Calculated properties

| formula | space group | case | observed | theory | remark | result |
|---|---|---|---|---|---|---|
| MnZn3 | P4/mmm, no. 123 | - | - | DFT (PBE) | - | lattice constant a 3.879 Å; lattice constant c 3.662 Å; density 7.568 g/cm³; mean distance to the nearest neighbour 2.667 Å; shortest distance from Zn to its first shell of neighbours 2.667 Å; longest distance from Zn to its first shell of neighbours 2.743 Å |
| HfZr5N6 | P2/m | +2.4% biaxial strain in the (001) plane | - | DFT (PBEsol) | - | lattice constant a 5.700 Å; lattice constant b 3.289 Å; lattice constant c 7.719 Å; density 8.246 g/cm³; mean distance to the nearest neighbour 2.277 Å; shortest distance from Zr to its first shell of neighbours 2.279 Å |
| FeNi2 | I4/mmm, no. 139 | +1.6% isotropic strain within the (001) plane | unstrained FeNi2 (awaruite, Pm-3m): density = 8.1 g/cm³ (natural mineral, specific gravity, minor Co, S and SiO2) | DFT (PBEsol) | - | lattice constant a 2.511 Å; lattice constant c 10.26 Å; density 8.895 g/cm³; mean distance to the nearest neighbour 2.462 Å; shortest distance from Fe to its first shell of neighbours 2.462 Å; longest distance from Fe to its first shell of neighbours 2.511 Å |
| ZrTiO4 | I41/amd | - | ZrTiO4 (orthorhombic, Pbcn): density = 5.15 g/cm³ (theoretical density from unit cell) | DFT (PBE) | - | lattice constant a 6.848 Å; lattice constant c 6.428 Å; density 4.474 g/cm³; mean distance to the nearest neighbour 1.864 Å; shortest distance from Ti to its first shell of neighbours 1.812 Å; longest distance from Ti to its first shell of neighbours 1.812 Å |
| W3Ti4MoSi8 | Pm, no. 6 | -0.8% isotropic strain within the (010) plane | - | r2SCAN meta-GGA | - | lattice constant a 5.997 Å; lattice constant b 3.955 Å; lattice constant c 9.600 Å; density 7.756 g/cm³; mean distance to the nearest neighbour 2.486 Å; shortest distance from W to its first shell of neighbours 2.463 Å |
| cesium-I | - | - | a = 6.14 Å, density = 1.9 g/cm³ (at STP) | DFT (PBEsol) | - | lattice constant a 6.010 Å; density 2.034 g/cm³; mean distance to the nearest neighbour 5.205 Å |
| CsK3Hg4Sb4 | P2/m, no. 10 | +3% axial strain in the [100] direction | - | DFT (PBE) | - | lattice constant a 8.767 Å; lattice constant b 4.835 Å; lattice constant c 10.89 Å; density 5.537 g/cm³; mean distance to the nearest neighbour 3.192 Å; shortest distance from Hg to its first shell of neighbours 2.839 Å |
| alpha-germanium nitride | - | -0.5% isotropic strain within the (0001) plane | unstrained Ge3N4 (α, P31c): a = 8.202, c = 5.941 Å, density = 5.25 g/cm³ | DFT-LDA | - | lattice constant a 8.124 Å; lattice constant c 5.924 Å; density 5.374 g/cm³; mean distance to the nearest neighbour 1.818 Å; shortest distance from N to its first shell of neighbours 1.811 Å; longest distance from N to its first shell of neighbours 1.835 Å |
| ZnAuAlO4 | R3m, no. 160 | - | - | DFT (PBEsol) | - | lattice constant a 3.320 Å; lattice constant c 24.94 Å; density 7.392 g/cm³; mean distance to the nearest neighbour 1.955 Å |
| SnGeO4 | Pmn21, no. 31 | - | - | DFT (PBE) | - | lattice constant a 3.093 Å; lattice constant b 9.340 Å; lattice constant c 4.634 Å; density 6.335 g/cm³; mean distance to the nearest neighbour 1.963 Å |
| V4OsSb2 | I4/mcm, no. 140 | - | - | DFT (PBE) | - | lattice constant a 10.07 Å; lattice constant c 4.816 Å |
| Co | Fm-3m | -0.75% uniaxial strain along [111] | unstrained Co (α, fcc, Fm-3m): density = 8.7 g/cm³ (high-temperature phase); unstrained Co (β, fcc, Fm-3m): a = 3.55 Å | DFT (PBE) | - | lattice constant a 3.513 Å; density 9.027 g/cm³; mean distance to the nearest neighbour 2.477 Å; shortest distance from Co to its first shell of neighbours 2.477 Å; longest distance from Co to its first shell of neighbours 2.492 Å; mean transverse strain 0.170 % |
| Ba3HfTi2O9 | Cmm2, no. 35 | - | - | DFT (PBEsol) | - | lattice constant a 5.673 Å; lattice constant b 17.02 Å; lattice constant c 4.113 Å; density 6.941 g/cm³; mean distance to the nearest neighbour 2.107 Å |
| NbMoCN | C2, no. 5 | - | - | DFT (PBEsol) | - | lattice constant a 6.363 Å; lattice constant b 5.054 Å; lattice constant c 5.847 Å; density 8.540 g/cm³; mean distance to the nearest neighbour 2.172 Å; β of the conventional cell 117.3 ° |
| Nb4AlN5 | C2/m, no. 12 | - | - | r2SCAN meta-GGA | - | lattice constant a 10.32 Å; lattice constant b 3.059 Å; lattice constant c 7.488 Å; density 7.520 g/cm³; mean distance to the nearest neighbour 2.065 Å; β of the conventional cell 118.9 ° |
| Au2SrSnO4 | P-3m1, no. 164 | - | - | DFT-LDA | - | lattice constant a 3.535 Å; lattice constant c 12.19 Å; density 8.364 g/cm³; mean distance to the nearest neighbour 2.039 Å; shortest distance from Sr to its first shell of neighbours 2.403 Å; longest distance from Sr to its first shell of neighbours 2.403 Å |
| Cd2PI | P3m1, no. 156 | -1.6% isotropic strain within the (0001) plane | - | rev-vdW-DF2 | - | lattice constant a 4.322 Å; lattice constant c 7.703 Å; density 5.099 g/cm³; mean distance to the nearest neighbour 2.607 Å; shortest distance from P to its first shell of neighbours 2.461 Å; longest distance from P to its first shell of neighbours 2.503 Å |
| Ag3Cu2NiSn2 | Pmm2, no. 25 | -1% isotropic strain within the (010) plane | - | DFT (PBEsol) | - | lattice constant a 4.425 Å; lattice constant b 5.712 Å; lattice constant c 4.968 Å; density 9.877 g/cm³; mean distance to the nearest neighbour 2.694 Å; shortest distance from Ni to its first shell of neighbours 2.634 Å |
| Ti3VO8 | C222, no. 21 | -1% axial strain in the [100] direction | - | DFT (PBEsol) | - | lattice constant a 5.278 Å; lattice constant b 9.509 Å; lattice constant c 5.355 Å; density 3.985 g/cm³; mean distance to the nearest neighbour 1.915 Å; shortest distance from V to its first shell of neighbours 1.899 Å |
| BaSrTi2O6 | R3m | - | - | DFT (PBE) | - | lattice constant a 5.658 Å; lattice constant c 13.95 Å; density 5.366 g/cm³; mean distance to the nearest neighbour 2.050 Å; shortest distance from Ti to its first shell of neighbours 1.880 Å; longest distance from Ti to its first shell of neighbours 1.882 Å |
| RuPt | R-3m, no. 166 | - | - | r2SCAN meta-GGA | - | lattice constant a 2.736 Å; lattice constant c 13.35 Å; density 17.05 g/cm³; mean distance to the nearest neighbour 2.729 Å; shortest distance from Pt to its first shell of neighbours 2.729 Å; longest distance from Pt to its first shell of neighbours 2.736 Å |
| IrCo | P63/mmc, no. 194 | +1.2% isotropic strain within the (0001) plane | - | DFT (PBE) | not the ground state | lattice constant a 2.700 Å; lattice constant c 8.341 Å; density 15.84 g/cm³; mean distance to the nearest neighbour 2.603 Å; shortest distance from Ir to its first shell of neighbours 2.603 Å; longest distance from Ir to its first shell of neighbours 2.700 Å |
| CoAg | R-3m, no. 166 | +2.25% axial strain in the [0001] direction | - | DFT (PBEsol) | - | lattice constant a 2.658 Å; lattice constant c 13.62 Å; density 9.972 g/cm³; mean distance to the nearest neighbour 2.658 Å; shortest distance from Ag to its first shell of neighbours 2.658 Å; longest distance from Ag to its first shell of neighbours 2.740 Å |
| KRbMn2F6 | Fm-3m, no. 225 | - | - | DFT (PBE) | - | lattice constant a 8.523 Å; density 3.738 g/cm³; mean distance to the nearest neighbour 2.307 Å |